DFT results

## thortveitite-type scandium disilicate, Pb_Sc, 16.7% Pb substitution
SCAN results
net spin moment of the cell: 1 μB
largest spin moment on one atom: 0.285 μB

## hafnium oxide (P4_2/nmc, no. 137), Gd_Hf, 1 out of 8
rev-vdW-DF2+U+SOC results
net spin moment of the cell: 5.972 μB
largest spin moment on one atom: 6.789 μB
largest orbital moment on one atom, in size: 0.007 μB

## InGaPSb (P-4m2, no. 115), Si_Sb (next to 4 Ga), 1 out of 8
DFT (LDA) results
remark: doubtful
net spin moment of the cell: 0.039 μB
largest spin moment on one atom: 0.006 μB

## SnGeSi6 (Pmm2, no. 25), V_Si^0 (site 3 of 6), 32-atom supercell
DFT-HSE06 results
remark: doubtful
net spin moment of the cell: 0.250 μB
largest spin moment on one atom: 0.035 μB

## Mg3HgS4 (Cmmm, no. 65), V_Hg^0, 32-atom supercell
DFT-r2SCAN results
remark: doubtful: the moment doesn't fit the electron count, so bands are partly filled on this k-mesh
net spin moment of the cell: 0.544 μB
largest spin moment on one atom: 0.053 μB

## cobalt pyroborate (P-1, no. 2), F_O (site 5 of 5), 1 out of 20
DFT-PBEsol results
net spin moment of the cell: 23 μB
largest spin moment on one atom: 2.491 μB

## magnesium boron nitride (P4/mmm, no. 123), Si_B, 1 out of 8
DFT (LDA) results
remark: doubtful
net spin moment of the cell: 0.012 μB
largest spin moment on one atom: 0.003 μB

## β-zinc molybdate, Mn_Zn, 1 out of 4
WC results
net spin moment of the cell: 5 μB
largest spin moment on one atom: 4.233 μB

## Rb3FeO3 (C2/m, no. 12), Ni_Fe, 1 out of 4
r²SCAN+rVV10 results
net spin moment of the cell: 2 μB
largest spin moment on one atom: 3.692 μB

## wurtzite magnesium telluride, Rh_Mg, 1 out of 18
WC results
net spin moment of the cell: 3 μB
largest spin moment on one atom: 1.827 μB

## CdGa2SiO6 (P-3m1, no. 164), V_Ga^0, 40-atom supercell
BLYP+D3 results
net spin moment of the cell: 3 μB
largest spin moment on one atom: 0.730 μB

## CaYO2Cl (C2/m, no. 12), S_Cl, 1 out of 6
DFT-r2SCAN results
net spin moment of the cell: 1 μB
largest spin moment on one atom: 0.695 μB

## K6InTe4Cl (P6_3mc, no. 186), Bi_Te (4-fold site), 1 out of 16
GAM results
net spin moment of the cell: 1.001 μB
largest spin moment on one atom: 0.329 μB

## WAlO4 (C2/m, no. 12), Fe_Al, 1 out of 8
DFT-HSE06 results
net spin moment of the cell: 3 μB
largest spin moment on one atom: 2.978 μB

## Cu2CoSiO5 (C2/m), Cr substituting for Co, 1 in 4
DFT-r2SCAN results
net spin moment of the cell: 19 μB
largest spin moment on one atom: 2.652 μB

## K2LiAs (Cmcm, no. 63), V_K^0, 32-atom supercell
r²SCAN+D4 results
remark: doubtful: the moment doesn't fit the electron count, so bands are partly filled on this k-mesh
net spin moment of the cell: 0.750 μB
largest spin moment on one atom: 0.212 μB

## tavorite-type LiNiSO4F, V_O^0 (site 2 of 4), 32-atom supercell
DFT-PBEsol results
net spin moment of the cell: 0.000 μB
largest spin moment on one atom: 1.607 μB

## SrBi2O4 (R-3m), Ge substituting for Bi, 1 in 8
r²SCAN+D3(BJ) results
remark: doubtful: the moment doesn't fit the electron count, so bands are partly filled on this k-mesh
net spin moment of the cell: 0.556 μB
largest spin moment on one atom: 0.060 μB

## HfZrS2Se2 (P3m1, no. 156), Cl_S (site 3 of 4), 1 out of 12
rVV10 results
remark: doubtful: the moment doesn't fit the electron count, so bands are partly filled on this k-mesh
net spin moment of the cell: 0.595 μB
largest spin moment on one atom: 0.102 μB

## Rb2Pt3S4 (Fmmm, no. 69), Bi_S, 1 out of 16
vdW-DF2 results
net spin moment of the cell: 1 μB
largest spin moment on one atom: 0.193 μB

## CsYMnBr6 (P312, no. 149), K_Cs, 1 out of 6
DFT-PBEsol results
net spin moment of the cell: 30 μB
largest spin moment on one atom: 4.473 μB

## CrPd14Te (P4/mmm), neutral Te-on-Pd antisite (site 1 of 5), 32-atom cell
DFT-PBEsol results
remark: doubtful
net spin moment of the cell: 5.443 μB

## thallium tin trichloride (R3c, no. 161), Ga_Sn, 1 out of 6
DFT-r2SCAN results
remark: doubtful: the moment doesn't fit the electron count, so bands are partly filled on this k-mesh
net spin moment of the cell: 0.778 μB
largest spin moment on one atom: 0.287 μB

## K2NiF4-type Ca2SiO4 (I4/mmm), Bi substituting for Ca, 1 in 18
BLYP results
net spin moment of the cell: 0.998 μB
largest spin moment on one atom: 0.363 μB